HSE06 run on carbon in Fd-3m, No. 227, (Al_C–Al_C) defect complex, charge +1, spin 1/2, about Cs symmetry, nucleus: C with 3 C at 1.49 to 1.63 Å and 2 Al at 1.79 to 2.26 Å, 4.17 Å from the atom with the most spin finished: smallest-magnitude principal component of the carbon-13 HFC tensor = 4.55 MHz, ¹³C hyperfine tensor eigenvalue with the second-largest absolute value = 4.86 MHz, largest-magnitude principal value of the ¹³C hyperfine tensor = 17.6 MHz, core-polarization correction to the ¹³C Fermi-contact hyperfine coupling = -4.88 MHz
HSE06 run on 4H-carborundum, (C_Si–C_Si) defect complex, 4H polytype, charge +1, spin 1/2, on the quasi-cubic site of Si and the quasi-cubic site of Si, about C1 symmetry, nucleus: C with 4 C at 1.56 to 1.67 Å, part of the defect, 1.56 Å from the atom with the most spin finished: smallest-magnitude principal component of the carbon-13 HFC tensor = -23.3 MHz, ¹³C hyperfine tensor eigenvalue with the second-largest absolute value = -24.6 MHz, largest-magnitude principal value of the ¹³C hyperfine tensor = -25.8 MHz, core-polarization correction to the ¹³C Fermi-contact hyperfine coupling = 2.68 MHz